{"compound": "Sc3AlAs4S16", "space_group": "I-4", "method": "r2SCAN+D3(BJ)-ATM", "remark": "doubtful: the cell and its end members may not have kept one structure", "E_mix (ref. ScAsS₄ and AlAsS₄, both I4̄) [meV per atom]": 4.904}